r²SCAN + Boltzmann transport with a constant mean free path predicts that Ta4Pd3Te16 in C2/m (r2SCAN structure, axes b < c < a) (remark: this method missed its lab check; without dispersion, so weakly bound layers or chains may lie too far apart; the mean Hall coefficient's sign depends on the scattering that is assumed; may not be converged; so anisotropic that a polycrystal's value can lie far from the mean) has a 295 K ordinary Hall coeff. (low field, avg. over directions, − for electrons, + for holes) of 4.78 ×10⁻¹⁰ m³/C.